Computed values

formula & system & theory & Bader charge of the Co atom (defect charge 0) [e] & Bader charge of the Co atom (defect charge -1) [e] \\
\hline
luzonite-type Ga$_{0.75}$Al$_{0.25}$As & Al-site Co, atomically ordered alloy & r²SCAN & 0.47 & 0.54 \\